Simulation summary

| compound | symmetry | system | theory | result |
|---|---|---|---|---|
| CoNi2InSb | No. 187 | - | DFT-PBEsol | volume 15 Å³ per atom |
| CaMgAuIn | No. 12 | (110) face, 4.1 Å film | DFT-r2SCAN | surface energy 0.9 J/m² |